Simulation summary

r2SCAN ΔSCF on r2SCAN+rVV10 geometries gives a surface Al atom (bonded to 3 N, and to Cl of the adsorbate; level with the adsorbate-free surface's top heavy atom; one of 2 alike) beside the adsorbed product of the step Si2Cl6 → SiCl3* + SiCl3* (SiCl3 = trichlorosilyl) on clean AlN(10-10) surface (coverage 1.08 per nm²) (remark: its lab check passed, but had no case like this; the product may have lower forms) a binding energy offset of the aluminum 2p3/2 photoemission peak from the substrate's own peak of 0.47 eV, an initial-state term of ΔE_B(Al 2p3/2) relative to the substrate line of 0.38 eV and a final-state term of ΔE_B(Al 2p3/2) relative to the substrate peak of 0.09 eV.

PBEsol ΔSCF on r2SCAN+rVV10 geometries gives a surface Al atom (bonded to 5 O; 1.6 Å below the adsorbate-free surface's top heavy atom; one of 2 alike) beside intact adsorbed WOCl4 on bare α-Al2O3(0001) (coverage 0.73 per nm²) (remark: its lab check passed, but had no case like this; partly dissociated, with a bond stretched by over 18%; at best metastable, as a reacted form is lower; a bond of the surface opens) a binding energy offset of the aluminum 2p3/2 photoemission peak from the substrate's own peak of 0.04 eV.